uncovered (100) face of Si0.5Ge0.5, reconstructed into asymmetric dimers with primitive (2×2) periodicity, surface Si atom (bonded to Si and 2 Ge, and to I of the adsorbate; 0.7 Å below the adsorbate-free surface's top heavy atom) beside intact adsorbed SiH2I2, surface coverage 0.82 nm⁻²
functional: HSE06 ΔSCF on r²SCAN+rVV10 geometries
remark: its lab check passed, but had no case like this; one random arrangement of the alloy; at best metastable, as a reacted form is lower
core-level Si 2p3/2 binding energy (from the vacuum level of the adsorbate-free surface, calibrated to one measured line): 104.82 eV
core-level Si 2p3/2 binding-energy shift (relative to the substrate's own line): 0.60 eV

pristine (0001) facet of β-phase Si3N4, surface Si atom (bonded to 3 N, and to O of the adsorbate; 0.3 Å below the adsorbate-free surface's top heavy atom; Si-N 1.62 to 1.79 Å, Si-adsorbate O 1.75 Å) beside intact adsorbed Si(OEt)4, surface coverage 0.67 nm⁻²
functional: PBEsol ΔSCF on r²SCAN+rVV10 geometries
remark: its lab check passed, but had no case like this; the surface is metastable, as it has a lower form; partly dissociated, with a bond stretched by over 18%
core-level Si 2p3/2 binding energy (from the vacuum level of the adsorbate-free surface, calibrated to one measured line): 107.04 eV
core-level Si 2p3/2 binding-energy shift (relative to the substrate's own line): 0.32 eV